DFT results

monolayer GaSe-type AlS on a polar monolayer of α-In2Se3, 2×2 on √3×√3 cells, rotated by 30°, the polar layer strained to fit, the polar layer's dipole away from GaSe-type AlS, which lies on its sixfold side | r²SCAN+rVV10 (remark: not checked against measurements) | valence band offset (GaSe-type AlS's edge minus the polar layer's): 0.396 eV | valence band edge of GaSe-type AlS relative to the vacuum below the polar layer: -5.092 eV | conduction band offset (GaSe-type AlS's edge minus the polar layer's): 1.471 eV | conduction band edge of GaSe-type AlS relative to the vacuum below the polar layer: -2.856 eV
stack of amorphous Al2O3 on ZnO(11-20), interface index 1 | TASK (remark: one small model of the interface; the same calculation in HSE06 missed its lab check) | valence band edge of ZnO relative to that of amorphous Al₂O₃: -0.07 eV | E_CBM(a-Al₂O₃) − E_CBM(ZnO): 3.97 eV
polar α-In₂Se₃-type monolayer Ga₂Se₃ covered with a monolayer of WSe₂, 2×2 on √3×√3 R30°, polar layer lattice-matched by strain and polarized away from WSe₂, contact on its octahedral side | optB86b-vdW (remark: not checked against measurements) | valence band maximum of WSe₂ relative to that of the polar layer: 0.776 eV | WSe₂ VB edge position relative to E_vac below the polar layer: -4.293 eV | CBM of WSe₂ relative to the CBM of the polar layer: 1.345 eV | vacuum-aligned CBM of WSe₂ (vacuum reference below the polar layer): -2.653 eV
a stack of SiO2 on 4H-SiC(1-100), interface 2 | HSE (remark: one small model of the interface; this method missed its lab check) | valence band offset (VBM of 4H-SiC less that of amorphous SiO2): 2.50 eV | conduction band offset (CBM of amorphous SiO2 less that of 4H-SiC): 1.84 eV
ZrO₂ on Si(001) with a SiO₂ interlayer, interface 2, the first interface of SiO2 with ZrO2 | HISS (remark: one small model of the interface; the same calculation in HSE06 missed its lab check) | VBO, E_VBM(a-SiO₂) − E_VBM(a-ZrO₂): -0.46 eV | conduction-band discontinuity ΔE_c, amorphous ZrO₂ minus amorphous SiO₂: -2.22 eV
stack of Al-doped HfO2/SiO2 on Si(001), interface 3, the second interface of SiO2 with HfO2 | TASK (remark: one small model of the interface; the same calculation in HSE06 missed its lab check) | VBO, E_VBM(a-SiO₂) − E_VBM(a-HfO₂): -0.48 eV | conduction-band discontinuity ΔE_c, amorphous HfO₂ minus amorphous SiO₂: -2.70 eV
Ge(110)/GeO₂ interface structure, interface index 1 | HISS (remark: one small model of the interface; the same calculation in HSE06 missed its lab check) | valence-band offset between Ge and amorphous GeO₂, positive when the Ge VBM is higher: 3.65 eV | CBO, CBM of a-GeO₂ minus CBM of Ge: 1.70 eV
Si(001)/SiO₂ interface structure, interface index 2 | HSE (remark: one small model of the interface; this method missed its lab check) | valence-band offset between Si and amorphous SiO₂, positive when the Si VBM is higher: 3.86 eV | CBO, CBM of a-SiO₂ minus CBM of Si: 2.48 eV
a stack of monoclinic ZrO2(001) on amorphous SiO2, interface 1 | TASK (remark: one small model of the interface; the same calculation in HSE06 missed its lab check) | valence band offset (VBM of monoclinic ZrO2 less that of amorphous SiO2): 0.45 eV | conduction band offset (CBM of amorphous SiO2 less that of monoclinic ZrO2): 3.14 eV
stack of HfO2 on GaAs(110), interface 1, the upper (110) face of GaAs against HfO2 | TASK (remark: one small model of the interface; the same calculation in HSE06 missed its lab check) | valence band edge of GaAs relative to that of amorphous HfO₂: 3.14 eV | E_CBM(a-HfO₂) − E_CBM(GaAs): 0.61 eV
single-layer BN stacked on polar single-layer CuBiP₂Se₆, √7×√7 overlayer rotated by 19° on a 1×1 polar layer strained to match it, the polar layer's out-of-plane polarization pointing into BN, which sits on the side holding the Cu | r²SCAN+rVV10 (remark: not checked against measurements) | valence band maximum of BN relative to that of the polar layer: -0.470 eV | BN VB edge position relative to E_vac below the polar layer: -6.505 eV
stack of HfO2/SiO2 on Si0.75Ge0.25(001) strained to Si, interface 4, the lower (001) face of Si0.75Ge0.25 against SiO2 | r²SCAN (remark: one small model of the interface; the alloy is an ordered stand-in; the same calculation in HSE06 missed its lab check) | valence band edge of Si₀.₇₅Ge₀.₂₅ relative to that of amorphous SiO₂: 3.46 eV | E_CBM(a-SiO₂) − E_CBM(Si₀.₇₅Ge₀.₂₅): 2.33 eV
polar α-In₂Se₃-type monolayer Ga₂S₃ covered with a monolayer of PtS₂, PtS₂ (1×1) on the four-coordinate face of the polar monolayer (1×1), the latter strained to match and polarized toward the interface | rev-vdW-DF2 with spin-orbit coupling (remark: not checked against measurements) | valence band maximum of PtS₂ relative to that of the polar layer: -0.708 eV | PtS₂ VB edge position relative to E_vac below the polar layer: -7.532 eV | CBM of PtS₂ relative to the CBM of the polar layer: -0.859 eV | vacuum-aligned CBM of PtS₂ (vacuum reference below the polar layer): -5.989 eV
stack of SiO2 on diamond(111), interface index 2 | TASK (remark: one small model of the interface; the same calculation in HSE06 missed its lab check) | valence band offset (VBM of diamond less that of amorphous SiO2): 3.70 eV | conduction band offset (CBM of amorphous SiO2 less that of diamond): 0.47 eV
single-layer BN stacked on polar single-layer CuInP₂Se₆, (√7×√7)R19° on (1×1), polar layer strained to fit, with BN on its Cu-free face and its dipole pointing away from that face | optB86b-vdW (remark: not checked against measurements) | valence band maximum of BN relative to that of the polar layer: -0.110 eV | BN VB edge position relative to E_vac below the polar layer: -5.848 eV | CBM of BN relative to the CBM of the polar layer: 3.843 eV | vacuum-aligned CBM of BN (vacuum reference below the polar layer): -1.147 eV
stack of amorphous SiO2 on amorphous InGaZnO4 (model 2), interface index 2 | r²SCAN (remark: one small model of the interface; the same calculation in HSE06 missed its lab check) | VBO, E_VBM(a-InGaZnO₄) − E_VBM(a-SiO₂): 0.70 eV | conduction-band discontinuity ΔE_c, amorphous SiO₂ minus amorphous InGaZnO₄: 4.15 eV
Hf₀.₅Zr₀.₅O₂ on Si(001) with a SiO₂ interlayer, interface 3, the second interface of SiO2 with Hf0.5Zr0.5O2 | HISS (remark: one small model of the interface; the same calculation in HSE06 missed its lab check) | VBO, E_VBM(a-SiO₂) − E_VBM(a-Hf₀.₅Zr₀.₅O₂): -0.68 eV | conduction-band discontinuity ΔE_c, amorphous Hf₀.₅Zr₀.₅O₂ minus amorphous SiO₂: -1.76 eV
a stack of Al2O3 on As-terminated In0.5Ga0.5As(001), interface 1, the upper As-terminated (001) face of In0.5Ga0.5As against Al2O3 | r²SCAN (remark: one small model of the interface; the alloy is an ordered stand-in; the same calculation in HSE06 missed its lab check) | valence band edge of In₀.₅Ga₀.₅As relative to that of amorphous Al₂O₃: 3.41 eV | E_CBM(a-Al₂O₃) − E_CBM(In₀.₅Ga₀.₅As): 0.77 eV
polar α-In₂Se₃-type monolayer Ga₂S₃ covered with a monolayer of HfS₂, 1×1 stacked on 1×1, lattice mismatch accommodated by straining the polar layer, polarized away from HfS₂ with its sixfold-coordinated side in contact | r²SCAN+rVV10 (remark: not checked against measurements) | valence band maximum of HfS₂ relative to that of the polar layer: 0.454 eV | HfS₂ VB edge position relative to E_vac below the polar layer: -5.190 eV | CBM of HfS₂ relative to the CBM of the polar layer: -0.178 eV | vacuum-aligned CBM of HfS₂ (vacuum reference below the polar layer): -3.630 eV
a stack of amorphous HfO2 on amorphous SiO2 (model 2), interface 2 | r²SCAN (remark: one small model of the interface; the same calculation in HSE06 missed its lab check) | VBO, E_VBM(a-HfO₂) − E_VBM(a-SiO₂): 0.43 eV | conduction-band discontinuity ΔE_c, amorphous SiO₂ minus amorphous HfO₂: 1.49 eV
monolayer GaS on a polar monolayer of α-In2Se3-type Ga2S3, 1×1 on 1×1 cells, the polar layer strained to fit, the polar layer's dipole away from GaS, which lies on its sixfold side | optB86b-vdW (remark: not checked against measurements) | valence band maximum of GaS relative to that of the polar layer: 0.550 eV | GaS VB edge position relative to E_vac below the polar layer: -4.917 eV
Si(001)/HfO₂ interface structure, interface 1, the upper (001) face of Si against HfO2 | TASK (remark: one small model of the interface; the same calculation in HSE06 missed its lab check) | valence-band offset between Si and amorphous HfO₂, positive when the Si VBM is higher: 1.90 eV | CBO, CBM of a-HfO₂ minus CBM of Si: 2.41 eV
monolayer BN on a polar monolayer of α-In2Se3-type Al2Se3, √7×√7 on √3×√3 cells, rotated by 11°, the polar layer strained to fit, the polar layer's dipole towards BN, which lies on its fourfold side | rev-vdW-DF2 with spin-orbit coupling (remark: not checked against measurements) | valence band maximum of BN relative to that of the polar layer: -1.107 eV | BN VB edge position relative to E_vac below the polar layer: -7.839 eV
stack of Al2O3 on Ga-terminated GaAs(001), interface 1, the upper cation-terminated (001) face of GaAs against Al2O3 | TASK (remark: one small model of the interface; the same calculation in HSE06 missed its lab check) | valence band edge of GaAs relative to that of amorphous Al₂O₃: 2.35 eV | E_CBM(a-Al₂O₃) − E_CBM(GaAs): 2.21 eV